Compound & Case & Theory & Bader charge of Hf (one atom 3.9 Å from the defect's centre) [e] & Bader charge of O (one atom 4.0 Å from the defect's centre) [e] & Bader charge of O (one atom 4.2 Å from the defect's centre) [e] \\
\hline
monoclinic HfO$_{2}$ & O-O pair ($\mathrm{O_{i}}$–$\mathrm{O_{i}}$), q = +2 & r2SCAN & 2.67 & -1.27 & -1.26 \\